DFT results

Compound  Symmetry  Theory  ab-plane hole mass [m₀]  Hole effective mass along the c axis [m₀]
lead manganese plutonium oxide PbMnPuO6  P-31c  r2SCAN  12  11